First-principles data

We ran B2GP-PLYP-D3(BJ)//ωB97X-D3(BJ) on the electron-induced loss of a singly charged iodine cation from gas-phase CBrI3 leaving neutral CBrI2 and 2 free electrons (remark: this method's mean absolute error is over its lab check's limit) and found that its thermochemical threshold energy at 0 K is 11.94 eV.
We ran ωB97M-V//ωB97X-D3(BJ) on the gas-phase dissociative electron attachment e⁻ + ZnMe(dmp) → Zn(dmp)⁻ (rearranged) + CH3 (dmp: 3-dimethylaminopropyl) (remark: not checked against measurements) and found that its thermochemical threshold energy at 0 K is 2.68 eV.
We ran r2SCAN-D4//ωB97X-D3(BJ) on the ionizing electron collision that splits a free TiS molecule to give S + Ti⁺ + 2e (remark: not checked against measurements) and found that its thermochemical threshold energy at 0 K is 11.65 eV.
We ran CCSD(T)//ωB97X-D3(BJ) on the gas-phase dissociative electron attachment e⁻ + GeH2Et → GeH2⁻ + C2H5 (remark: not checked against measurements) and found that its thermochemical threshold energy at 0 K is 0.95 eV.
We ran ωB97M-V//ωB97X-D3(BJ) on the electron-induced loss of a singly charged fluorine cation from gas-phase CF3CHFCHF2 leaving neutral CHF2CHCF3 and 2 free electrons (parent molecule: 1,1,1,2,3,3-hexafluoropropane) and found that its thermochemical threshold energy at 0 K is 22.13 eV.
When dissociative electron ionisation of an isolated TeO2Cl2 molecule into TeOCl2⁺, atomic oxygen and 2 outgoing electrons is calculated with B2GP-PLYP-D3(BJ)//ωB97X-D3(BJ) (remark: not checked against measurements), the thermochemical threshold energy at 0 K is 12.33 eV.
When the gas-phase dissociative ionization e⁻ + InH2(NHMe) → InH(NHMe) + H⁺ + 2 e⁻ is calculated with B2GP-PLYP-D3(BJ)//ωB97X-D3(BJ) (remark: not checked against measurements), the thermochemical threshold energy at 0 K is 16.55 eV.
We ran B2GP-PLYP-D3(BJ)//ωB97X-D3(BJ) on the gas-phase dissociative ionization e⁻ + Mo(NH2)3 → Mo(NH2)2 + NH2⁺ + 2 e⁻ (remark: not checked against measurements) and found that its thermochemical threshold energy at 0 K is 14.69 eV.
We ran B2GP-PLYP-D3(BJ)//ωB97X-D3(BJ) on the gas-phase dissociative ionization e⁻ + BuPO3H2 → CH3CHCH2CH2P(O)(OH)2 + H⁺ + 2 e⁻ (parent molecule: butylphosphonic acid) (remark: not checked against measurements) and found that its thermochemical threshold energy at 0 K is 17.68 eV.
We ran B2GP-PLYP-D3(BJ)//ωB97X-D3(BJ) on the electron-induced loss of a singly charged fluorine cation from gas-phase CoF2 leaving neutral CoF and 2 free electrons (remark: not checked against measurements; a ground state's spin is unsure) and found that its thermochemical threshold energy at 0 K is 22.88 eV.
When the gas-phase dissociative ionization e⁻ + ZrCp(OH)3 → ZrCp(OH)2 + OH⁺ + 2 e⁻ is calculated with PBE0-D3(BJ)//ωB97X-D3(BJ) (remark: not checked against measurements), the thermochemical threshold energy at 0 K is 17.84 eV.
We ran B2GP-PLYP-D3(BJ)//ωB97X-D3(BJ) on the gas-phase dissociative electron attachment e⁻ + SOF4 → SOF3⁻ + F (remark: not checked against measurements) and found that its thermochemical threshold energy at 0 K is -0.76 eV.
We ran PBE0-D3(BJ)//ωB97X-D3(BJ) on the electron-induced loss of a singly charged chlorine cation from gas-phase Se(CF3)Cl leaving neutral Se(CF3) and 2 free electrons (remark: not checked against measurements) and found that its thermochemical threshold energy at 0 K is 15.60 eV.
When the gas-phase dissociative electron attachment e⁻ + Hf(NMe2)(OH) → Hf(OH)⁻ + NMe2 is calculated with PBE0-D3(BJ)//ωB97X-D3(BJ) (remark: not checked against measurements), the thermochemical threshold energy at 0 K is 3.72 eV.
We ran B2GP-PLYP-D3(BJ)//ωB97X-D3(BJ) on the gas-phase ion-pair formation e⁻ + AlMe3 → AlMe2⁺ + CH3⁻ + e⁻ (remark: not checked against measurements) and found that its thermochemical threshold energy at 0 K is 9.60 eV.
When the SiH2⁻ + H2O⁺ ion-pair channel of gas-phase SiH2(OH2) under electron impact is calculated with r2SCAN-D4//ωB97X-D3(BJ) (remark: not checked against measurements), the thermochemical threshold energy at 0 K is 11.66 eV.
When the gas-phase dissociative ionization e⁻ + AlBrI2 → AlI2⁺ + Br + 2 e⁻ is calculated with PBE0-D3(BJ)//ωB97X-D3(BJ) (remark: not checked against measurements), the thermochemical threshold energy at 0 K is 11.30 eV.
We ran ωB97M-V//ωB97X-D3(BJ) on the gas-phase dissociative ionization e⁻ + CoCp(C2H4) → CoCp⁺ + C2H4 + 2 e⁻ (remark: not checked against measurements) and found that its thermochemical threshold energy at 0 K is 8.43 eV.
When the gas-phase dissociative ionization e⁻ + GaF3(py) → GaF2(py) + F⁺ + 2 e⁻ (py: pyridine) is calculated with r2SCAN-D4//ωB97X-D3(BJ) (remark: not checked against measurements), the thermochemical threshold energy at 0 K is 23.09 eV.
We ran CCSD(T)//ωB97X-D3(BJ) on the gas-phase dissociative electron attachment e⁻ + ScCl2(SMe) → ScCl(SMe)⁻ + Cl (remark: not checked against measurements; spin-contaminated) and found that its thermochemical threshold energy at 0 K is 4.06 eV.
We ran r2SCAN-D4//ωB97X-D3(BJ) on the gas-phase dissociative electron attachment e⁻ + PH2Et → PH2 + C2H5⁻ (remark: not checked against measurements) and found that its thermochemical threshold energy at 0 K is 3.08 eV.
When the gas-phase ion-pair formation e⁻ + RhMe3 → RhMe2⁺ + CH3⁻ + e⁻ is calculated with ωB97M-V//ωB97X-D3(BJ) (remark: not checked against measurements; a ground state's spin is unsure), the thermochemical threshold energy at 0 K is 10.34 eV.
When the gas-phase dissociative ionization e⁻ + CH2=CHCN → C2H3 + CN⁺ + 2 e⁻ (parent molecule: acrylonitrile) is calculated with CCSD(T)//ωB97X-D3(BJ), the thermochemical threshold energy at 0 K is 19.60 eV.
We ran CCSD(T)//ωB97X-D3(BJ) on the gas-phase dissociative ionization e⁻ + ZnH(SiMe3) → ZnH⁺ + SiMe3 + 2 e⁻ (remark: not checked against measurements) and found that its thermochemical threshold energy at 0 K is 10.82 eV.
When the gas-phase dissociative ionization e⁻ + CrO2Me2 → CrO2Me⁺ (rearranged) + CH3 + 2 e⁻ is calculated with B2GP-PLYP-D3(BJ)//ωB97X-D3(BJ) (remark: not checked against measurements; the double hybrid and the other functionals disagree; spin-contaminated), the thermochemical threshold energy at 0 K is 11.63 eV.
When the electron-induced loss of a singly charged iodine cation from gas-phase HfOI2 leaving neutral HfOI and 2 free electrons is calculated with PBE0-D3(BJ)//ωB97X-D3(BJ) (remark: not checked against measurements; includes a large, rough spin-orbit shift), the thermochemical threshold energy at 0 K is 13.92 eV.
We ran r2SCAN-D4//ωB97X-D3(BJ) on the gas-phase dissociative ionization e⁻ + Mo(CO)2(CNMe) → Mo(CO)2 + CNMe⁺ + 2 e⁻ (CNMe: methyl isocyanide) (remark: not checked against measurements; a ground state's spin is unsure) and found that its thermochemical threshold energy at 0 K is 13.75 eV.
We ran ωB97M-V//ωB97X-D3(BJ) on the reaction SbOBr2(g) + e⁻ → SbOBr⁺(g) + Br⁻(g) + e⁻ (remark: not checked against measurements) and found that its thermochemical threshold energy at 0 K is 7.68 eV.
When the gas-phase ion-pair formation e⁻ + AlH3(thf) → AlH2(thf)⁺ + H⁻ + e⁻ (thf: tetrahydrofuran) is calculated with PBE0-D3(BJ)//ωB97X-D3(BJ) (remark: not checked against measurements), the thermochemical threshold energy at 0 K is 8.03 eV.
We ran B2GP-PLYP-D3(BJ)//ωB97X-D3(BJ) on the gas-phase dissociative ionization e⁻ + BCl2(StBu) → BCl(StBu) + Cl⁺ + 2 e⁻ (remark: not checked against measurements) and found that its thermochemical threshold energy at 0 K is 17.76 eV.
When the gas-phase dissociative ionization e⁻ + AlCl3(CO) → AlCl3⁺ + CO + 2 e⁻ is calculated with CCSD(T)//ωB97X-D3(BJ) (remark: not checked against measurements), the thermochemical threshold energy at 0 K is 12.01 eV.
When the gas-phase dissociative electron attachment e⁻ + GaMe(NH3) → Ga(NH3) + CH3⁻ is calculated with r2SCAN-D4//ωB97X-D3(BJ) (remark: not checked against measurements), the thermochemical threshold energy at 0 K is 2.56 eV.